First-principles data

- tetragonal GaIn3Sb4 (#121): PET-OMat-S (machine-learned potential) V/N 34.8 A^3/atom
- cubic AlCu (#221), (001) biaxial strain, ε = +0.8%: DFT (LDA) (remark: doubtful: the k-mesh, or the interpolation on it, may be too coarse; without LO-TO splitting) highest Γ-point phonon frequency 266 cm⁻¹